Simulation summary

Task: estimate the r²SCAN result for Hf2Nb2Zn (I4/mmm, no. 139).
Answer: average volume of hafnium atoms by Bader partitioning 17.3 Å^3, average volume of niobium atoms by Bader partitioning 19.6 Å^3 and average volume of zinc atoms by Bader partitioning 19.9 Å^3

Q: What does r²SCAN give for Sc8IrCu2 (C2/m)?
A: The enthalpy of formation is -0.4 eV per atom.